Calculated properties

We ran r2SCAN ΔSCF on r2SCAN+rVV10 geometries on a C atom (in C6H18N3Zr; bonded to 3 H and N; one of 6 alike) of the adsorbed product of the step O-H* + Zr(NMe2)4 → O-Zr(NMe2)3* + HNMe2 on hydroxylated β-Ga2O3(010), with 5.8 terminal OH and 5.8 bridging OH per nm² (coverage 0.73 per nm²) (remark: not checked against measurements; the product may have lower forms) and found that its core-electron binding-energy shift, C 1s, relative to C bonded to 3 H and N in Zr(NMe2)4 gas, averaged over 8 such sites is -0.75 eV, its initial-state part of the C 1s shift (relative to C bonded to 3 H and N in gaseous Zr(NMe2)4, a mean over 8 such atoms) is 0.06 eV and its screening contribution to the C 1s CLS vs. C bonded to 3 H and N in gas-phase tetrakis(dimethylamido)zirconium, mean of 8 such atoms is -0.81 eV. When the reaction Mn(NMe2)2* → Mn vacancy + Mn(NMe2)2(g) at a top Mn atom (originally bonded to 5 Cl) on MnCl2(10-14) (1.58 nm² cell) is calculated with r2SCAN+rVV10 (remark: not checked against measurements), the energy cost of releasing the etch product from the surface into the gas phase is 3.35 eV. When a free-standing 2.33 nm thick (110) film of OsAl (Pm-3m) (11 atomic layers, 300 K, current along [1-10]) is calculated with PBEsol + non-self-consistent spin-orbit coupling on rescaled r2SCAN geometries (remark: not checked against measurements), the ballistic conductance per unit width at E − E_F = -0.2 eV is 26.3 G₀/nm, the ballistic conductance per unit width at E − E_F = -0.1 eV is 25.4 G₀/nm, the ballistic conductance per unit width at E − E_F = +0.1 eV is 24.1 G₀/nm and the ballistic conductance per unit width at E − E_F = +0.2 eV is 23.1 G₀/nm. When Si3H8* ⟶ SiH3SiHSiH3* + H* on a 7.6 nm⁻² Si-precovered, Si-terminated IrSi(011) surface (b < a < c) (in-plane cell area 1.57 nm²) is calculated with rev-vdW-DF2 (remark: this method missed its lab check on clean surfaces' barriers), the E_a from the adsorbed reactant is 0.11 eV, the activation energy of the reverse reaction from the separately adsorbed products is 1.23 eV and the transition-state energy relative to the gas-phase reactant is -0.49 eV. We ran HSE06 on r2SCAN geometries on a Ga atom (bonded to 5 O; 3.70 Å from the defect) at interstitial H (charge -1; as H on metal; nearest metals Ga at 1.8 Å, In at 1.9 Å, Ga at 2.8 Å, Ga at 3.0 Å and Zn at 3.2 Å) in a-InGaZnO (In:Ga:Zn = 1:4:1) (remark: such values missed their lab check; a learned potential made the glass; usually not the lowest form at this charge) and found that its ⁷¹Ga quadrupole coupling constant (C_Q) is -7.0 MHz. When interfacial diffusion of Ge at the Rh(111)/α-quartz SiO2(0001) coincidence interface with O termination (commensurate 13:4 interface supercell, rotated 13.9°, SiO2 strained -1.5%/-1.5%) is calculated with RPBE (remark: the same calculation in r2SCAN missed its lab check; an idealized interface), the energy difference between substitutional Ge and the most stable state of Ge there is 0.00 eV and the excess energy of the Ge_Rh–V_Rh defect complex over the most favorable Ge state there is 0.06 eV. When Nb(110) slab, initially bare, with O surface coverage of 3.3 atoms per square nanometre (surface area of 0.92 nm² per cell) is calculated with rev-vdW-DF2//r2SCAN+rVV10 (remark: r2SCAN+rVV10 missed its lab check on level shifts), the work function (WF) is 4.53 eV and the work-function difference, modified minus unmodified surface is -0.19 eV. We ran r2SCAN+rVV10 on the band of the antisymmetric Si-N stretch of N bonded to Hf and three Si (mixed with the skeletal bend at Si bonded to four N; the higher in wavenumber of 2 such; 4 modes per cell) at the reacting site after the step N-Hf(NH2)(NMe2)2* + NH3 → N-Hf(NH2)2(NMe2)* + HNMe2 (earlier: Hf(NMe2)4 binds at N-H and loses NMe2 as HNMe2, then NH3 replaces the grafted group's NMe2 with NH2, releasing HNMe2) on (0001) face of beta-Si3N4 carrying 6.0 NH2 sites and 6.0 NH sites per nm² (in-plane cell area of 1.5 nm²) (remark: such values missed their lab check in r2SCAN+rVV10; the product may have lower forms) and found that its intensity-weighted mean harmonic frequency is 949 cm^-1 and its vibrational wavenumber in the harmonic approximation with hydrogen exchanged for deuterium is 896 cm^-1. We ran optB88-vdW//rev-vdW-DF2 on the reaction Rh(C2H4)2(Cp)* + O* → Rh(C2H4)2* + cyclo[CH(O)CHCHCHCH]* on Rh(111) precovered with 10.2 O per nm² (in-plane cell area 1.57 nm²) (remark: the same calculation in rev-vdW-DF2 missed its lab check on clean surfaces' barriers; includes a transfer of charge that depends on the cell, and is probably overstated; only an estimate, as no saddle converged) and found that its E_a relative to separately adsorbed reactants is 1.49 eV. We ran LAK on r2SCAN geometries on an In atom (bonded to 6 O; 2.90 Å from the defect) at interstitial H (charge -1; as a hydroxyl; nearest metals In at 2.6 Å, In at 2.6 Å, In at 2.8 Å, In at 2.9 Å and In at 3.3 Å) in amorphous In-Ga mixed oxide with a molar In-to-Ga ratio of 2:1 (remark: such values missed their lab check, which had only other elements; a learned potential made the glass; metals trap two of the electrons, and in HSE06 such forms are almost never as stable as charge +1) and found that its C_Q(¹¹⁵In) is -221 MHz. When a titanium-on-silicon substitution next to a scandium-on-silicon substitution (Ti_Si–Sc_Si) in 4H-carborundum (4H polytype, charge -1, on the Si site with 4 C at 1.88 to 1.89 Å, atom: Ti with 4 C at 1.92 to 2.03 Å, part of the defect) is calculated with r2SCAN ΔSCF (remark: such values missed their lab check, which had only other elements), the ΔE_B(Ti 2p) relative to Ti_Si (q = 0) is -0.64 eV, the initial-state contribution to the Ti 2p core-level shift relative to substitutional Ti on the Si site in charge state 0 is -0.67 eV and the core-hole screening contribution to the Ti 2p binding-energy shift with respect to substitutional Ti_Si with charge 0 is 0.03 eV. When a free-standing (101) nanofilm (thickness 2.88 nm) of Al3Ti (titanium trialuminide) (No. 139) (D0₂₂ structure, 33 atomic layers, Al-terminated on both faces with the cut 0.87 Å above the next Al layer) is calculated with DFT (r2SCAN), the geometry-optimised interlayer separation (layers 1 and 2 from the top) is 0.716 Å, the geometry-optimised interlayer separation (layers 2 and 3 from the top) is 0.840 Å and the geometry-optimised interlayer separation (layers 3 and 4 from the top) is 0.953 Å.